Calculated properties

Formula & Symmetry & System & Functional & Remark & Result \\
\hline
2H-MoSe2 & P63/mmc & Bi on Mo's site & DD-RSH-CAM & not converged with the cell's size; spin-orbit coupling matters here, and is left out; this method missed its lab check & transition level above valence band (0/-1) 0.50 eV; transition level below conduction band (0/-1) 0.88 eV \\
orthorhombic PbZrO3 & - & rhenium substitutional on lead, on the 4h site with 8 O neighbours at a mean 2.73 Å & HSE & spin-orbit coupling matters here, and is left out; less sure for a partly filled d or f shell; the host's gap is unsure & transition level above valence band (0/-2) 3.07 eV; transition level below conduction band (0/-2) 0.86 eV; transition level above valence band (-2/-3) 3.08 eV; transition level below conduction band (-2/-3) 0.84 eV \\
Co_i in amorphous AlN & - & mean over cells' lowest sites & DD-PBE0 on r2SCAN geometries & not checked against measurements; a learned potential made the glass & transition level above valence band (+2/+1) 1.32 eV; transition level above valence band (+1/0) 2.70 eV; transition level above valence band (0/-1) 3.09 eV \\
4H-SiC & P63mc & Be on Si's site next to P on Si's site, in its lowest form at each charge & r²SCAN & not checked against measurements & transition level above valence band (0/-1) 0.49 eV; pressure coefficient of the transition level's height above the valence band (0/-1) -3 meV/GPa; pressure coefficient of the transition level's depth below the conduction band (0/-1) 5 meV/GPa \\
substrate-free 1L 2H-MoTe2 with one Mg adatom & - & - & r2SCAN+rVV10 with spin–orbit coupling & such values missed their lab check & transition level above valence band (+1/0) 0.46 eV; transition level below conduction band (+1/0) 0.58 eV; transition level relative to the vacuum level (+1/0) -4.49 eV; transition level above valence band (0/-1) 1.33 eV; transition level below conduction band (0/-1) -0.29 eV; transition level relative to the vacuum level (0/-1) -3.61 eV \\
ordered Mg0.25Zn0.75Se & P-43m & phosphorus substitutional on magnesium, an ordered alloy & r2SCAN with HSE06 band edges & an unsure finite-size correction; a charge may not be stable; the host's gap may be too narrow & transition level above valence band (+3/+2) 0.42 eV; transition level below conduction band (+3/+2) 2.22 eV \\
2H-MoS2 & P63/mmc & silver substitutional on molybdenum & HSE & less sure for a partly filled d or f shell; a charge may not be stable & transition level above valence band (-1/-2) 1.14 eV; transition level below conduction band (-1/-2) 0.21 eV \\
orthorhombic Ta3N5 & - & rhenium substitutional on tantalum, on the 8f site with 6 N neighbours at a mean 2.09 Å & HSE & spin-orbit coupling matters here, and is left out; less sure for a partly filled d or f shell & transition level above valence band (+2/+1) 1.35 eV; transition level below conduction band (+2/+1) 0.92 eV; transition level above valence band (+1/0) 1.69 eV; transition level below conduction band (+1/0) 0.58 eV; transition level above valence band (0/-1) 2.02 eV; transition level below conduction band (0/-1) 0.26 eV \\
beta-Ga2O3 & C2/m & Cl on O's site next to Zn on Ga's site, in its lowest form at each charge & HSE & not checked against measurements & transition level above valence band (+2/+1) 0.32 eV; pressure coefficient of the transition level's height above the valence band (+2/+1) 4 meV/GPa; pressure coefficient of the transition level's depth below the conduction band (+2/+1) 42 meV/GPa \\
ordered Ga0.75Al0.25P & P-43m & palladium substitutional on aluminum, an ordered alloy & HSE & less sure for a partly filled d or f shell; a charge may not be stable & transition level above valence band (-2/-3) 2.14 eV; transition level below conduction band (-2/-3) 0.14 eV \\
F on Sb's site in free-standing monolayer antimonene (buckled honeycomb) & - & - & dielectric-dependent range-separated hybrid r2SCAN & the same atoms are lower as another defect; such values missed their lab check & transition level above valence band (+1/0) 0.00 eV; transition level below conduction band (+1/0) 2.53 eV; transition level relative to the vacuum level (+1/0) -5.63 eV; transition level above valence band (0/-1) 1.85 eV; transition level below conduction band (0/-1) 0.68 eV; transition level relative to the vacuum level (0/-1) -3.78 eV \\
luzonite Ga3AlAs4 & P-43m & interstitial W, an ordered alloy & r2SCAN with HSE06 band edges & a lower state may be missing; spin-orbit coupling matters here, and is left out; less sure for a partly filled d or f shell & transition level above valence band (+2/+1) 0.41 eV; transition level below conduction band (+2/+1) 1.26 eV; transition level above valence band (+1/0) 0.88 eV; transition level below conduction band (+1/0) 0.79 eV \\
Ir_i in amorphous Si2N2O & - & mean over cells' lowest sites & r²SCAN & not checked against measurements; a learned potential made the glass; the guest binds to a flaw of the glass in some cells & transition level above valence band (+1/0) 0.35 eV; transition level above valence band (0/-1) 1.55 eV \\
B4C & Cm & interstitial phosphorus & HSE & a lower state may be missing; the host's gap may be too narrow; this method missed its lab check & transition level above valence band (+3/+1) 0.50 eV; transition level below conduction band (+3/+1) 3.31 eV; transition level above valence band (+1/0) 1.25 eV; transition level below conduction band (+1/0) 2.56 eV \\
ordered Hf0.5Zr0.5O2 & Pc & interstitial nitrogen, net spin 1 μB at charge +2 and 0 μB at charge +1, in a metastable form at charge +1 & r²SCAN & this method missed its lab check & transition level above valence band (+2/+1) 0.79 eV; transition level below conduction band (+2/+1) 3.68 eV \\
cubic La2O3 & Ia-3 & interstitial palladium & G0W0@r2SCAN + r2SCAN relaxation energies & a lower state may be missing; less sure for a partly filled d or f shell; r2SCAN misplaces the host's 4f levels; the host's gap may be too narrow; not converged with the cell's size; not checked against measurements & transition level above valence band (+2/0) 2.13 eV \\
wurtzite GaN & P63mc & Ca on Ga's site next to Cd on Ga's site, in its lowest form at each charge & DD-r2SCAN & the spin is unsure; not checked against measurements & transition level above valence band (+1/0) 0.33 eV; pressure coefficient of the transition level's height above the valence band (+1/0) -2 meV/GPa; pressure coefficient of the transition level's depth below the conduction band (+1/0) 40 meV/GPa \\
zircon (ZrSiO4) & - & interstitial titanium & HSE & a lower state may be missing; less sure for a partly filled d or f shell; the host's gap may be too narrow; this method missed its lab check & transition level above valence band (+4/+3) 2.03 eV; transition level below conduction band (+4/+3) 4.43 eV; transition level above valence band (+3/+2) 3.36 eV; transition level below conduction band (+3/+2) 3.10 eV; transition level above valence band (+2/+1) 4.57 eV; transition level below conduction band (+2/+1) 1.89 eV \\
α-Al2O3 & - & bismuth substitutional on aluminum, net spin 0 μB at charge 0 and 1 μB at charge -1 & r²SCAN & this method missed its lab check & transition level above valence band (0/-1) 6.29 eV; transition level below conduction band (0/-1) 0.86 eV \\
m-HfO2 & - & niobium–magnesium defect pair (Nb_Hf–Mg_Hf), in its lowest form at each charge & DD-r2SCAN & its two charges lie on unlike sites or axes; not checked against measurements & transition level above valence band (-1/-2) 4.69 eV; pressure coefficient of the transition level's height above the valence band (-1/-2) 32 meV/GPa; pressure coefficient of the transition level's depth below the conduction band (-1/-2) -24 meV/GPa \\
zinc-blende BAs & - & arsenic vacancy, net spin 1 μB at charge 0 and 0 μB at charge -1 & HSE & the same atoms are lower as another defect; the spin is unsure; may be a broken-symmetry spin state & transition level above valence band (0/-1) 1.10 eV; transition level below conduction band (0/-1) 0.72 eV \\
rhombohedral AlF3 & - & interstitial argon & DD-RSH-CAM & a lower state may be missing; the carriers may be the host's own; a charge may not be stable; the host's gap may be too wide; this method missed its lab check & transition level above valence band (+1/0) 3.76 eV; transition level below conduction band (+1/0) 11.77 eV \\
adatom of vanadium on free-standing monolayer 2H-WS2 & - & - & r2SCAN+rVV10 & such values missed their lab check & transition level above valence band (+2/+1) -0.38 eV; transition level below conduction band (+2/+1) 2.36 eV; transition level relative to the vacuum level (+2/+1) -6.34 eV; transition level above valence band (+1/0) 0.98 eV; transition level below conduction band (+1/0) 0.99 eV; transition level relative to the vacuum level (+1/0) -4.97 eV \\
sinoite (Si2N2O) & - & fluorine substitutional on oxygen, net spin 1 μB at charge 0 and 0 μB at charge -1, in a metastable form at charge 0 & r²SCAN & one charge is never the lowest (negative U); it has rearranged away from the named sites; this method missed its lab check & transition level above valence band (0/-1) 2.32 eV; transition level below conduction band (0/-1) 3.31 eV \\
GaAl3P4 & P-43m & interstitial W, an ordered alloy & HSE & a lower state may be missing; spin-orbit coupling matters here, and is left out; less sure for a partly filled d or f shell; this method missed its lab check & transition level above valence band (+2/+1) 0.67 eV; transition level below conduction band (+2/+1) 1.64 eV; transition level above valence band (+1/0) 1.29 eV; transition level below conduction band (+1/0) 1.02 eV \\
Pb2ZrTiO6 & R3m & chromium substitutional on lead, on the 3a site with 9 O neighbours at a mean 2.77 Å & HSE & a lower state may be missing; less sure for a partly filled d or f shell; a charge may not be stable; the carriers may be the host's own; the host's gap is unsure; this method missed its lab check & transition level above valence band (-1/-2) 3.80 eV; transition level below conduction band (-1/-2) 0.12 eV \\
diamond cubic Si & - & carbon–nitrogen defect pair (C_i–N_Si), net spin 0 μB at charge +1 and 1 μB at charge 0 & r²SCAN & this method missed its lab check & transition level above valence band (+1/0) 0.16 eV; transition level below conduction band (+1/0) 0.61 eV \\
c-BN & - & nitrogen vacancy, net spin 0 μB at charge +1 and 1 μB at charge 0 & DD-r2SCAN & - & transition level above valence band (+1/0) 5.06 eV; transition level below conduction band (+1/0) 1.62 eV \\
ordered AlSb0.5As0.5 & P-4m2 & tantalum substitutional on aluminum, an ordered alloy & r2SCAN+rVV10 with HSE06 band edges & spin-orbit coupling matters here, and is left out; less sure for a partly filled d or f shell & transition level above valence band (+1/0) 0.67 eV; transition level below conduction band (+1/0) 0.66 eV \\
ferroelectric SrBi2Ta2O9 & - & iridium substitutional on bismuth & G0W0@r2SCAN + r2SCAN relaxation energies & spin-orbit coupling matters here, and is left out; less sure for a partly filled d or f shell; an unsure finite-size correction; the carriers may be the host's own; a charge may not be stable; the host's gap is unsure; not converged with the cell's size; not checked against measurements & transition level above valence band (+6/+4) 0.67 eV \\
interstitial atom of H sitting inside the free-standing GaSe monolayer & - & - & r2SCAN+rVV10 with spin–orbit coupling & one charge is never the lowest in HSE06 (negative U); such values missed their lab check & transition level above valence band (+1/0) 1.52 eV; transition level below conduction band (+1/0) 1.05 eV; transition level relative to the vacuum level (+1/0) -4.54 eV; transition level above valence band (0/-1) 1.12 eV; transition level below conduction band (0/-1) 1.45 eV; transition level relative to the vacuum level (0/-1) -4.94 eV \\
α-quartz SiO2 & P3221 & interstitial boron, net spin 1 μB at charge +2 and 0 μB at charge +1, in a metastable form at charge +2 & r²SCAN & one charge is never the lowest (negative U); this method missed its lab check & transition level above valence band (+2/+1) 0.47 eV; transition level below conduction band (+2/+1) 6.14 eV \\